DFT results

amorphous Al2O3 with 7.2 OH per nm², reaction O-H* + HfCl4 → O-HfCl3* + HCl at a full inhibitor layer of butylphosphonic acid (bound by BuPO3H2 + OH* → PC4H10O3* + H2O; 5.4 per nm²), 1.11 nm² cell, gas at 10 Pa | transition-state theory on r²SCAN+rVV10 (remark: not checked against measurements; from a constrained structure, not a true saddle; one patch of a glass that a learned potential made; the reference layer relaxed to a lower form; the slab has a lower form; with estimated vibrations) | log10 of the prefactor of the reaction from the adsorbed state in s⁻¹ at 250 °C: 12.5 | log10 of the rate constant from the adsorbed state in s⁻¹ at 250 °C: -49.9
amorphous InGaZnO4 of low density (5.24 g/cm³), O atom (bonded to 2 In and 1 Ga; 3.52 Å from the defect) at interstitial H (charge -1; as a hydroxyl; nearest metals In at 2.5 Å, In at 2.7 Å, Zn at 2.8 Å, In at 2.8 Å and In at 3.1 Å) | HSE06 on r²SCAN geometries (remark: such values missed their lab check; a learned potential made the glass; metals trap two of the electrons, and in HSE06 such forms are almost never as stable as charge +1; includes a lasting rearrangement of the glass) | ¹⁷O C_Q: 5.73 MHz
layer of adsorbed PF$_{3}$ on Ni/Si-terminated NiSi(010) (lattice parameters b < a < c), supercell area of 1.16 nm² | rev-vdW-DF2 | work function for an areal density of 0.9 adsorbates per nm²: 5.13 eV | average Bader charge per adsorbate at a coverage of 0.9 nm⁻²: -0.07 e | work function for an areal density of 1.7 adsorbates per nm²: 5.20 eV | average Bader charge per adsorbate at a coverage of 1.7 nm⁻²: -0.06 e | work function for an areal density of 2.6 adsorbates per nm²: 5.25 eV | average Bader charge per adsorbate at a coverage of 2.6 nm⁻²: -0.05 e
amorphous oxide of Ga and Zn in the atomic ratio 1:5, O atom (bonded to 2 Ga and 1 Zn; 3.29 Å from the defect) at interstitial H (charge -1; as H on metal; nearest metals Zn at 1.7 Å, Zn at 2.0 Å, Zn at 2.2 Å, Zn at 3.0 Å and Ga at 3.2 Å) | DFT-r2SCAN (remark: such values missed their lab check; a learned potential made the glass; usually not the lowest form at this charge) | ¹⁷O C_Q: 5.14 MHz | η$_{Q}$: 0.63